Simulation summary

[GGA-PBEsol] SrZn2O3 (strontium zinc oxide) (space group Cmmm) (remark: without LO-TO splitting): maximum zone-center phonon frequency (no LO-TO splitting) = 587 cm^-1
[PET-MAD-S 1.6 (machine-learned potential)] intermetallic IrRhIn2 (space group Pmmm) (remark: doubtful: it relaxed to a cell whose proportions differ from the given one's by over 8%): arithmetic mean of the Voigt and Reuss shear moduli = 51.62 GPa, Hill Young's modulus E_H = 139.7 GPa, ν_H = 0.353, aggregate compressional wave velocity V_P = 4.170 km/s, aggregate shear-wave velocity V_S = 1.987 km/s, Debye characteristic temperature from elastic data = 260.5 K
[r²SCAN] Pt2AgAu5 (space group I4/mmm), -3% uniaxial strain along [110]: average transverse strain = 1.419 %
[GGA-PBEsol] ScZrSnN (scandium zirconium tin nitride) (space group P-3m1): elastic constant C33 = 250.8 GPa, elastic constant C44 = 85.56 GPa, ν_H = 0.246, aggregate compressional wave velocity V_P = 6.052 km/s, aggregate shear-wave velocity V_S = 3.513 km/s, Debye characteristic temperature from elastic data = 454.2 K
[vdW-DF-C09] NaMgCuF6 (sodium magnesium copper fluoride) (space group P312): enthalpy of formation = -2.6 eV atom⁻¹
[GGA-PBEsol] intermetallic Y2CuAg (space group Amm2): aggregate shear-wave velocity V_S = 1.499 km/s, Debye characteristic temperature from elastic data = 179.5 K
[HSE] Ti2HfN3 (titanium hafnium nitride) (space group Immm), cell parameters taken from Ti2NbN3: calculated bandgap = 0.0 eV
[RPA@r2SCAN] intermetallic NbRh3Al2 (space group P4/mmm): enthalpy of formation = -0.9 eV atom⁻¹
[r²SCAN] intermetallic FePd2Cu (space group P4/mmm): a-axis length = 2.766 Å, unit-cell edge length c = 7.066 Å, theoretical density = 10.20 g/cm^3, avg. NN distance r_NN = 2.633 Å, smallest first-neighbour distance of copper = 2.631 Å, longest Cu bond length in the first coordination shell = 2.766 Å
[HSE] ScCuOTe (space group P4/nmm): calculated minimum direct energy gap = 1.958 eV
[PET-MAD-S 1.6 (machine-learned potential)] Zr2TaNb5S12 (zirconium tantalum niobium sulfide) (space group P1): enthalpy of formation = -1.3 eV atom⁻¹
[PET-OMAD-S (machine-learned potential)] TaRuAs (tantalum ruthenium arsenide) (space group F-43m): enthalpy of formation = -0.4 eV atom⁻¹
[HSE] Sr2YFeO6 (strontium yttrium iron oxide) (space group Fm-3m) (remark: not the ground state): net spin moment = 0.3 μB per atom
[r2SCAN+SOC] TaNb3Mo4 (space group Pmmm): DOS near E_F (about ±0.2 eV) = 0.583 states/eV per atom
[GGA-PBEsol] Cs2AcLaTeS3 (space group Pm): enthalpy of formation = -1.8 eV atom⁻¹
[HSE06+D3] HfSe2Br2 (space group C2/m) (remark: without LO-TO splitting): maximum zone-center phonon frequency (no LO-TO splitting) = 329 cm^-1
[PET-MAD-S 1.6 (machine-learned potential)] InAlPSb (space group R3m), -1.2% biaxial strain in the (0001) plane: mean atomic volume = 27 Å³/atom
[HSE] Ca2FeAgO6 (calcium iron silver oxide) (space group R-3), cell parameters taken from Sr2FeAgO6: largest single-site spin moment (m_max) = 2.932 μB, DOS near E_F (about ±0.2 eV) = 0.114 states/eV per atom, spin polarization ratio near the Fermi energy = 12.27 %
[PET-OMat-S (machine-learned potential)] intermetallic WCoIr (space group Imm2): enthalpy of formation = -0.1 eV atom⁻¹
[PET-OMat-S (machine-learned potential)] intermetallic Cu5NiSn2 (space group I4/mmm): aggregate shear-wave velocity V_S = 1.900 km/s, Debye characteristic temperature from elastic data = 263.6 K
[PET-OMat-S (machine-learned potential)] intermetallic Mg2Sc2Au3Zn (space group P-4m2): elastic constant C44 = 50.33 GPa, ν_H = 0.343, aggregate compressional wave velocity V_P = 3.828 km/s, aggregate shear-wave velocity V_S = 1.870 km/s, Debye characteristic temperature from elastic data = 236.2 K
[LDA] RbKAg2Se2 (rubidium potassium silver selenide) (space group P-3m1): enthalpy of formation = -0.7 eV atom⁻¹
[r2SCAN+rVV10] PtMnTe4 (space group P2/m) (remark: not the ground state; without LO-TO splitting): maximum zone-center phonon frequency (no LO-TO splitting) = 213 cm^-1
[HSE] Pb5SSe3Te (space group I4mm): calculated bandgap = 0.8 eV